Calculated properties

Calculations on ordered Mg$_{0.5}$Zn$_{0.5}$Lu (Fm-3m, #225) with optB86b-vdW yield an enthalpy of formation of -0.14 eV per atom.

With LDA, we obtain for Ir$_2$Co$_5$NiGe$_4$ (Fmm2, #42) (remark: doubtful: it includes the strain energy of another functional's geometry) an enthalpy of formation of -0.13 eV per atom.

With r2SCAN, we obtain for Al$_5$As$_3$O$_3$ (Pmm2, #25) an enthalpy of formation of -1.53 eV per atom.

With optB88-vdW, we obtain for RbNa$_2$TaSe$_4$ (I-42m, #121) an enthalpy of formation of -1.09 eV per atom.